First-principles data

We ran HSE on ordered Ga$_{0.25}$Al$_{0.75}$As [Pmn2$_1$] and found that its calculated direct band gap is 2.19 eV and its calculated E$_g$ (with SOC) is 1.92 eV. Experimentally, Ga0.25Al0.75As (alloy, F-43m) has a smallest direct gap of 2.42 eV (300 K, Schottky barrier photoresponse) and a band gap of 2.0 eV (300 K, indirect, Schottky barrier photoresponse).
We ran r2SCAN+rVV10 on ordered GeTe$_{0.75}$S$_{0.25}$ [R3m] and found that its calculated direct band gap is 0.74 eV.
When PdGe$_2$O$_6$ [P4$_2$/mnm] is calculated with HSE, the calculated direct band gap is 2.82 eV, the calculated E$_g$ (with SOC) is 2.82 eV, the ρ is 6.66 g/cm3 and the E$_{hull}$ (compound itself excluded from the hull) is 41 meV atom⁻¹.
When Na2NbSe3 [C2/m] is calculated with HSE, the calculated direct band gap is 1.30 eV.
We ran HSE on ordered Ba$_{0.75}$Sr$_{0.25}$O [I4/mmm] and found that its calculated direct band gap is 3.51 eV, its ρ is 5.80 g/cm3 and its E$_{hull}$ (compound itself excluded from the hull) is 22 meV atom⁻¹.
We ran r²SCAN on ZnLi$_2$SeS [P3m1] and found that its calculated direct band gap is 2.61 eV.
We ran HSE on Fe6As4O15 [P-1] and found that its calculated direct band gap is 2.77 eV.
When BeP2N4 [I-42d] is calculated with HSE, the calculated direct band gap is 5.24 eV.